{"formula": "Co2RhNiP2", "sg": "P-62m, #189", "case": "-1% [0001] uniaxial strain", "xc": "PBE", "mean transverse strain [%]": 0.365}
{"formula": "AuCuSn8", "sg": "C222, #21", "case": "-2% [100] uniaxial strain", "xc": "PBEsol", "remark": "doubtful: the k-mesh, or the interpolation on it, may be too coarse", "mean transverse strain [%]": 0.790}